Calculated properties

r²SCAN predicts that orthorhombic Y₄N₂S₃ (#58) has a closest Y–N contact distance of 2.23 Å and a closest Y–S contact distance of 2.79 Å.

r²SCAN shifted to the HSE06 gap predicts that cubic ErHO (#216) (remark: 4f levels left out) has a RI (long-wavelength limit) of 2.03, a high-frequency dielectric constant ε∞ of 4.12, an optical constant n at 589 nm of 2.08, an Abbe's number of 33, an energy at which direct absorption first reaches 1 per micrometre of 5.57 eV and a calculated offset of the absorption onset above the band gap of 0.53 eV.